Simulation summary

## KSi2O4Cl (space group R-3m)
r2SCAN+rVV10 results
net magnetic moment: 0.00 μB per atom